DFT results

We ran r2SCAN on an O vacancy with added F near the interface of amorphous SiO2 on amorphous InGaZnO4 (model 2) (0.5 Å into the amorphous InGaZnO4 from interface 2) (remark: one site in one model; shallow levels aren't counted) and found that its stable charge q between the valence and conduction band edges of a-InGaZnO₄ is 1 e.